Calculated properties

* ZnTaO₃ (P3̄1m), temperature: 300: DFT-r2SCAN r2SCAN BTE lattice thermal conductivity along c at room temperature 0.89 W m-1 K-1, κ_L(isotopically pure)/κ_L(natural) − 1 (r2SCAN, 300 K) 0.16 %
* ordered Cd₀.₇₅Zn₀.₂₅S (I4̄2m), temperature: 300: r2SCAN+rVV10 r2SCAN BTE lattice thermal conductivity along c at room temperature 7.53 W m-1 K-1
* ordered Mg₀.₂₅Cd₀.₂₅Zn₀.₅Te (I4̄), temperature: 300: r2SCAN+rVV10 r2SCAN BTE lattice thermal conductivity along c at room temperature 6.53 W m-1 K-1
* Bi2In2Se5 (P-3m1), temperature: 300: r2SCAN+rVV10 r2SCAN BTE lattice thermal conductivity along c at room temperature 0.48 W m-1 K-1